Mn3Cd11 [C2/m] | SevenNet-l3i5 (machine-learned potential) | bulk modulus B: 70 GPa
AgCo4 [I4/m] | PET-OMat-S (machine-learned potential) | bulk modulus B: 160 GPa
LuAsO3 [R3m] | LDA | bulk modulus B: 86 GPa
Pd2Te3 [R-3m] | r²SCAN+rVV10 | bulk modulus B: 79 GPa
W4Ni3 [P6/mmm] | MACE-MPA-0 (machine-learned potential) | bulk modulus B: 278 GPa
Fe7Ir [P4/mmm] | GGA-PBEsol | bulk modulus B: 213 GPa
Mg4Sc5Ni [P4/mmm] | HSE | bulk modulus B: 56 GPa
Hf2FeCo6 [C2/m] | PET-OMat-S (machine-learned potential) | bulk modulus B: 156 GPa
Tl2YBiS4 [P2/m], at the lattice parameters of K2YBiS4 | GGA-PBEsol | bulk modulus B: 49 GPa
Zr5GaGe2 [I4/mcm] | PET-OMat-S (machine-learned potential) | bulk modulus B: 113 GPa
Cs2PtTeO6 [P-3m1] | PET-OMAD-S (machine-learned potential) | bulk modulus B: 33 GPa
Na4NpO5 [I4/m] | r²SCAN (remark: doubtful) | bulk modulus B: 56 GPa
La2PbZrO6 [R3] | SevenNet-0 (machine-learned potential) | bulk modulus B: 90 GPa
Rb2KNbO4 [I-42m] | r²SCAN | bulk modulus B: 33 GPa
InGa2BSb4 [P-4m2] | MACE-MPA-0 (machine-learned potential) | bulk modulus B: 52 GPa
Mg6MnAs2 [P3] | MACE-MPA-0 (machine-learned potential) | bulk modulus B: 46 GPa